Formula & Symmetry & Case & Theory & Remark & Result \\
\hline
Ba2AgAl2O6 & No. 12 & - & WC & - & calculated band gap 0.00 eV \\
Si5S6 & C2/m & -1.6% uniaxial strain along [100] & DFT (r2SCAN) & - & lattice parameter a 6.132 Å; cell length b 10.77 Å; cell length c 6.256 Å; density ρ 2.821 g/cc; average distance from each atom to its closest neighbor 2.353 Å; smallest first-neighbour distance of silicon 2.336 Å \\
MgZnHg4Se6 & No. 8 & - & WC & doubtful: it includes the strain energy of another functional's geometry & enthalpy of formation -0.48 eV atom⁻¹ \\
Ga2AlB2P5 & No. 160 & uniaxial strain ∥ [0001]: -1% & DFT-PBEsol & - & CBM effective mass 0.43 m_0 \\
Ba2OPo & P4/nmm & - & DFT (r2SCAN) & - & enthalpy of formation -2.40 eV atom⁻¹ \\
In2Al4As5Sb & No. 156 & - & DFT (r2SCAN) & - & isotropic shear modulus μ (Hill approximation) 35.73 GPa; Hill Young's modulus EH 90.60 GPa; elastic tensor component C11 116.1 GPa; elastic tensor component C12 44.19 GPa; elastic tensor component C13 31.44 GPa \\
Ba2AlTaO6 & No. 225 & - & DFT (r2SCAN) & - & CBM effective mass 0.92 m_0 \\
CaMgPH & No. 166 & (0001) in-plane biaxial strain of +2% & TPSS & - & atomic volume 19.1 Å3/atom \\